| formula | symmetry | functional | surface energy σ [J m-2] |
|---|---|---|---|
| IrSb(21-30) surface | P6_3/mmc | GGA-PBEsol | 1.22 |